Q: What does r2SCAN+D3(BJ) give for β-InSe (P63/mmc) (+2% biaxial strain in the (0001) plane)?
A: The energy difference ΔE with respect to the unstrained lattice is 5.895 meV per atom and the ⟨σ_∥⟩ (tension positive) is 1.570 GPa.

Q: What does PBEsol give for monoclinic HfCa3Sr3O8 (C2/m) (ε_[001] = +2%, uniaxial)?
A: The energy difference ΔE with respect to the unstrained lattice is 2.694 meV per atom and the uniaxial stress (tension positive) is 2.887 GPa.

Task: estimate the PBEsol result for MgZnHg2Te4 (I-42m) (+2% biaxial strain in the (001) plane).
Answer: energy difference ΔE with respect to the unstrained lattice 3.331 meV per atom and ⟨σ_∥⟩ (tension positive) 0.817 GPa

Q: What does SCAN+rVV10 give for SnGeSi8 (Imm2) (+2% uniaxial strain along [001], other dimensions held)?
A: The energy difference ΔE with respect to the unstrained lattice is 4.013 meV per atom and the uniaxial stress (tension positive) is 3.010 GPa.

Q: What does r²SCAN give for Rb2Cu2STe (Amm2) (-3% uniaxial strain along [010])?
A: The energy difference ΔE with respect to the unstrained lattice is 1.990 meV per atom and the uniaxial stress (tension positive) is -0.575 GPa.

Q: What does r²SCAN give for trigonal Zn5Cd3S6Te2 (P3m1) (ε_biax = +0.8% in the (0001) plane)?
A: The energy difference ΔE with respect to the unstrained lattice is 1.068 meV per atom and the ⟨σ_∥⟩ (tension positive) is 0.883 GPa.

Q: What does PBEsol give for Ca2Nb2O7 (C2/m) (+1% biaxial strain in the (001) plane)?
A: The energy difference ΔE with respect to the unstrained lattice is 1.063 meV per atom and the ⟨σ_∥⟩ (tension positive) is 1.186 GPa.

Task: estimate the PBEsol result for MgHg7S4Se4 (P3m1) (+1.2% biaxial strain in the (11-20) plane).
Answer: energy difference ΔE with respect to the unstrained lattice 1.526 meV per atom and ⟨σ_∥⟩ (tension positive) 0.825 GPa

Q: What does PBEsol give for tetragonal ZnCu2CrN (P4/mmm) (ε_biax = -1.5% in the (001) plane)?
A: The energy difference ΔE with respect to the unstrained lattice is 4.816 meV per atom and the ⟨σ_∥⟩ (tension positive) is -4.686 GPa.

Q: What does PBEsol give for monoclinic ScYO4 (Cm) (ε_biax = +0.5% in the (001) plane)?
A: The energy difference ΔE with respect to the unstrained lattice is 0.373 meV per atom and the ⟨σ_∥⟩ (tension positive) is 1.276 GPa.

Task: estimate the LDA result for wurtzite InN (strained +2.25% in shear between [1-100] and [11-20]).
Answer: energy difference ΔE with respect to the unstrained lattice 1.190 meV per atom and shearing stress (τ) 1.127 GPa

Q: What does PBEsol give for tetragonal Mg2Sn2PbTe5 (I4mm) (ε_[110] = +3%, uniaxial)?
A: The energy difference ΔE with respect to the unstrained lattice is 8.435 meV per atom and the uniaxial stress (tension positive) is 2.857 GPa.

Task: estimate the MACE-MPA-0 (machine-learned potential) result for tetragonal Al2Co4MoTa (P4/mmm) (ε_biax = +0.75% in the (001) plane).
Answer: energy difference ΔE with respect to the unstrained lattice 0.250 meV per atom and ⟨σ_∥⟩ (tension positive) 0.440 GPa

Q: What does r²SCAN give for tetragonal Zn2HgCdS4 (I-42m) (ε_[001] = +1%, uniaxial)?
A: The energy difference ΔE with respect to the unstrained lattice is 0.266 meV per atom and the uniaxial stress (tension positive) is 0.412 GPa.

Task: estimate the rigid-ion Morse (force field) result for hexagonal Fe4BaO7 (P6_3/m) (ε_[1-100] = +0.75%, uniaxial) (remark: not the ground state).
Answer: energy difference ΔE with respect to the unstrained lattice 0.311 meV per atom and uniaxial stress (tension positive) 1.046 GPa

Task: estimate the HSE06 result for monoclinic Cd5SSeTe3 (Cm) (+4.5% (001) biaxial strain, out-of-plane dimension fixed) (remark: doubtful: two programs disagree under PBEsol).
Answer: energy difference ΔE with respect to the unstrained lattice 33.32 meV per atom

Task: estimate the PET-MAD-S 1.6 (machine-learned potential) result for monoclinic Sn4Cu3Au (C2/m) (ε_biax = -2.4% in the (100) plane).
Answer: energy difference ΔE with respect to the unstrained lattice 10.88 meV per atom and ⟨σ_∥⟩ (tension positive) -3.664 GPa

Q: What does r²SCAN give for rhombohedral Co4P4Se3S (R3) (ε_biax = +3% in the (11-20) plane)?
A: The energy difference ΔE with respect to the unstrained lattice is 25.01 meV per atom and the ⟨σ_∥⟩ (tension positive) is 9.001 GPa.

Q: What does r²SCAN give for cubic TaNaF6 (Fm-3m) (ε_biax = +3% in the (111) plane)?
A: The energy difference ΔE with respect to the unstrained lattice is 1.740 meV per atom and the ⟨σ_∥⟩ (tension positive) is 0.685 GPa.

Q: What does PBEsol give for HfO2 (P42/nmc) (-1.6% uniaxial strain along [110])?
A: The energy difference ΔE with respect to the unstrained lattice is 4.269 meV per atom and the uniaxial stress (tension positive) is -7.617 GPa.

Q: What does PET-OMat-S (machine-learned potential) give for cubic Mn3Ge (Pm-3m) (ε_[001] = -1.5%, uniaxial)?
A: The energy difference ΔE with respect to the unstrained lattice is 0.666 meV per atom and the uniaxial stress (tension positive) is -1.145 GPa.

Task: estimate the CHGNet 0.3.0 (machine-learned potential) result for monoclinic WMnSr2O6 (P2_1/c) (+2.4% (100) biaxial strain, out-of-plane dimension fixed) (remark: not the ground state).
Answer: energy difference ΔE with respect to the unstrained lattice 10.59 meV per atom and ⟨σ_∥⟩ (tension positive) 5.094 GPa

Q: What does CHGNet 0.3.0 (machine-learned potential) give for HfAg (P4/nmm) (+0.75% shear strain between [100] and [001])?
A: The energy difference ΔE with respect to the unstrained lattice is 0.151 meV per atom and the shearing stress (τ) is 0.325 GPa.

Q: What does r²SCAN give for InAl5P6 (C222) (-2.25% biaxial strain in the (001) plane, other dimensions held) (remark: doubtful)?
A: The energy difference ΔE with respect to the unstrained lattice is 13.87 meV per atom.